At the r2SCAN level, orthorhombic La7Ga3N2 (Cmmm) shows a 4p-projected electron count per Ga site in the occupied bands of 2.1, a band center ε_4p − EF of occupied Ga states of -1.14 eV, a 2p-projected electron count per N site in the occupied bands of 3.8 and a band center ε_2p − EF of occupied N states of -3.17 eV.

According to r²SCAN+rVV10, monoclinic TbPaSe4 (C2/m) has a 5d-projected electron count per Tb site in the occupied bands of 1.8, a 6d-projected electron count per Pa site in the occupied bands of 2.7, a 5f-projected electron count per Pa site in the occupied bands of 1.6, a normalized first moment of the occupied Pa 5f projected density of states about the VBM of -1.32 eV, a 4p-projected electron count per Se site in the occupied bands of 4.4 and a normalized first moment of the occupied Se 4p projected density of states about the VBM of -1.95 eV.

According to r2SCAN, hexagonal LaAuIn (P-62m) has a 5s-projected electron count per In site in the occupied bands of 1.2, a band center ε_5s − EF of occupied In states of -5.60 eV, a 5p-projected electron count per In site in the occupied bands of 2.2 and a band center ε_5p − EF of occupied In states of -2.37 eV.

At the r²SCAN+rVV10 level, monoclinic K2MgHfSe4 (P2/m) shows a 3p-projected electron count per K site in the occupied bands of 6.0, a normalized first moment of the occupied K 3p projected density of states about the VBM of -13.58 eV, a 5d-projected electron count per Hf site in the occupied bands of 2.5, a 4p-projected electron count per Se site in the occupied bands of 5.0 and a normalized first moment of the occupied Se 4p projected density of states about the VBM of -1.97 eV.